{"formula": "CrB (chromium monoboride)", "case": "film, in (100) orientation,, approx. thickness 9 Å, Ta instead of the outermost Cr", "xc": "HSE06", "calculated band gap [eV]": 0.00}
{"formula": "(110)-oriented post-perovskite calcium stannate surface", "case": "12.0 Å thick", "xc": "HSE06", "mean nearest-neighbor separation [Å]": 2.068, "film thickness measured between the outermost atomic centers [Å]": 10.83, "separation of the closest pair of atoms [Å]": 1.946}
{"formula": "Ir6NiGa5", "case": "film, in (001) orientation,, around 13 Å thick, {110} surface in the parent cubic setting, substitutional Cd on the outermost Ga sites", "xc": "LDA", "remark": "doubtful", "work function φ [eV]": 5.04}
{"formula": "MgCu9In2", "sg": "C2/m", "case": "neutral C interstitial, 36-atom supercell, referenced to the pure elements", "xc": "HSE06", "remark": "doubtful: it includes the strain energy of another functional's geometry", "E_f [eV]": 2.74}
{"formula": "Ba2LaNbO6", "sg": "C2/m", "case": "Lu replacing Ba, 1 in every 6 substituted", "xc": "r2SCAN+D3(BJ)-ATM", "remark": "doubtful: the cells may be in different spin or electronic states, so their differences needn't come from the stated change", "calculated largest energy gap near the Fermi level [eV]": 3.776}
{"formula": "RbSrSb", "sg": "P4/nmm", "xc": "TM", "enthalpy of formation [eV/atom]": -0.78}
{"formula": "Hf8Al", "sg": "I4/mmm", "xc": "OFR2", "electronic DOS in a window of about ±0.2 eV centered on the Fermi energy [states/eV per atom]": 0.951}
{"formula": "alpha-strontium uranate", "xc": "HISS", "calculated Eg (direct) [eV]": 4.808}